DFT results

MoSTe, sheet, two layers, turned 180°, S over a hollow | r2SCAN (remark: doubtful) | ionization energy: 3.41 eV
Al3PSbAs (space group Pmm2, #25), 1/1 SL | PBEsol | mean distance from Sb to its 4 nearest neighbours: 2.615 Å
silver subfluoride (Ag2F) (space group P-3m1, #164) | AM05 | density of states within about 0.4 eV of the Fermi level: 0.125 states/eV per atom
Hf2ZrTiO8 (space group P-4m2, #115), 2/2 SL | PBEsol (remark: doubtful) | hole mass (harmonic mean over directions): 1.885 m_e
orthorhombic silicon disulfide | LDA | mean electron mass: 0.86 m_e
germanium carbide, freestanding sheet, bilayer, 0° twist, C at the hollow site | PBE (remark: doubtful) | electron affinity: 3.22 eV
Mo6SiGe (space group Pm-3, #200), 1/1 SL | PET-OMat-S (machine-learned potential) | energy of formation: -0.24 eV/atom
SnGe3Te4 (space group Cm, #8) | PBEsol | volume: 27.4 Å³/atom